According to DFT-r2SCAN, tetragonal Ca2Rh3AlSi4 (space group P-4m2) has a plasma frequency of 4.63 eV, an rms Fermi velocity ⟨v_F²⟩^(1/2) of 5.24 ×10⁵ m/s, a ρλ of 12.6 ×10⁻¹⁶ Ω m², a lowest Drude plasma frequency of 2.63 eV, a largest principal plasma frequency of 5.35 eV and a ρ × λ (best axis) of 9.47 ×10⁻¹⁶ Ω m².
According to r2SCAN+U, triclinic Ba2CeWO6 (space group P-1) has a mean Bader charge on barium atoms of 1.58 e, a mean Bader charge on cerium atoms of 2.07 e, a mean Bader charge on tungsten atoms of 2.87 e and a mean Bader charge on oxygen atoms of -1.35 e.
At the r2SCAN+U level, tetragonal AlCrMoO6 (space group P42nm) shows an absolute value of eQV_zz/h at the chromium nucleus of 0.617 MHz, a maximum chromium nuclear quadrupole resonance (NQR) frequency of 0.322 MHz, an electric field gradient (EFG) V_zz at molybdenum nuclei of -3.03 ×10²¹ V/m², an asymmetry parameter of the electric field gradient at Mo of 0.69, an absolute value of eQV_zz/h at the molybdenum nucleus of 1.61 MHz and a maximum molybdenum nuclear quadrupole resonance (NQR) frequency of 0.449 MHz.
According to DFT-r2SCAN, monoclinic Na2AgF4 (space group P21/c) has an avg. Bader vol. (Na) of 8.1 Å³, an avg. Bader vol. (Ag) of 16.2 Å³ and an avg. Bader vol. (F) of 15.6 Å³.
At the DFT-r2SCAN level, tetragonal Zr2CoAg (space group P4/mmm) shows an avg. Bader vol. (Zr) of 15.7 Å³, an avg. Bader vol. (Co) of 18.8 Å³ and an avg. Bader vol. (Ag) of 23.1 Å³.
According to DFT-r2SCAN, orthorhombic Pd4SiP (space group Pnma) has a D(E_F) of 0.35 per eV per atom.
According to DFT-r2SCAN, monoclinic CaGe3Cl8 (space group Cm) has a r2SCAN band gap without spin-orbit coupling of 2.47 eV.
According to DFT-r2SCAN, monoclinic Ta5Ru6Sn (space group P2/m) has a lightness in the CIE L*a*b* color space of 79, a redness (a*) of 1, a b* of 0.00 and a metric chroma C*_ab of 1.
According to DFT-r2SCAN, monoclinic Ag2Sc2SnS6 (space group C2/m) has a modulus of rigidity of 15.8 GPa, a Young modulus of 41.4 GPa, a Poisson's ratio σ of 0.31, a density of 4.35 g cm⁻³, a bulk modulus (K) of 14.6 GPa and a universal anisotropy of 17.
According to r2SCAN+rVV10, triclinic C20H16N4O16Yb2 (space group P-1) has an elastic tensor component C11 of 54.9 GPa, an elastic tensor component C12 of 23.4 GPa, an elastic tensor component C13 of 26.6 GPa, an elastic tensor component C22 of 62.4 GPa, an elastic tensor component C23 of 22.6 GPa and an elastic tensor component C33 of 53.6 GPa.
According to r2SCAN+U, trigonal FeAlF6 (space group P-31c) has a CB1–CB2 separation within the CBM spin channel of 0.00 eV, a hole effective mass of 18 m₀, a m_h* (DOS) of 16 m₀, an effective density of states in the valence band at 300 K of 1.5e+21 cm^-3 and a valence-band separation E_v1 − E_v2 within the VBM spin channel of 0.00 eV.
According to r2SCAN+rVV10, monoclinic C2H6CdO6 (space group P21/c) has a hole effective mass along the c axis of 1.5 m₀ and a hole mass along the b-axis of 3.3 m₀.
At the DFT-r2SCAN level, VMn2As (space group Fm-3m) shows a lightness in the CIE L*a*b* color space of 81, a redness (a*) of 3, a b* of 2 and a metric chroma C*_ab of 4.
At the r2SCAN+rVV10 level, orthorhombic BH3Se (space group Pmc21) shows a hole effective mass along the c axis of 0.83 m₀, a m*_h,a of 3.0 m₀ and a hole mass along the b-axis of 29 m₀.
According to DFT-r2SCAN, hexagonal Mg3RhPd2Ga3 (space group P-62m) has a mean Bader charge on magnesium atoms of 1.59 e, a mean Bader charge on rhodium atoms of -1.33 e, a mean Bader charge on palladium atoms of -1.58 e and a mean Bader charge on gallium atoms of -0.10 e.
At the DFT-HSE06 level, orthorhombic Rb4OIBr (space group Cmcm) shows a theoretical E_gap of 1.87 eV.